{"formula": "Sn3TeSe6", "sg": "No. 11", "xc": "r²SCAN+rVV10", "⟨q_Bader⟩(Sn) [e]": 1.07, "⟨q_Bader⟩(Te) [e]": 0.78, "⟨q_Bader⟩(Se) [e]": -0.66}
{"formula": "SrAgScSe3", "sg": "C2/m", "xc": "DFT (r2SCAN)", "⟨q_Bader⟩(Ag) [e]": 0.28, "⟨q_Bader⟩(Sr) [e]": 1.52, "⟨q_Bader⟩(Sc) [e]": 1.82, "⟨q_Bader⟩(Se) [e]": -1.21}
{"formula": "LiCaN (lithium calcium nitride)", "sg": "No. 62", "xc": "DFT (r2SCAN)", "⟨q_Bader⟩(Li) [e]": 0.84, "⟨q_Bader⟩(Ca) [e]": 1.38, "⟨q_Bader⟩(N) [e]": -2.22}
{"formula": "intermetallic Ca2MgPt2", "sg": "No. 15", "xc": "DFT (r2SCAN)", "⟨q_Bader⟩(Ca) [e]": 1.36, "⟨q_Bader⟩(Mg) [e]": 1.33, "⟨q_Bader⟩(Pt) [e]": -2.03}